{"formula": "ZrCo4Ge6", "sg": "I-42m", "xc": "N12", "remark": "doubtful: it includes the strain energy of another functional's geometry", "E_f [eV per atom]": -0.49}
{"formula": "La3N2S", "sg": "P-3m1", "xc": "vdW-DF3-opt1", "remark": "doubtful: it includes the strain energy of another functional's geometry", "E_f [eV per atom]": -1.84}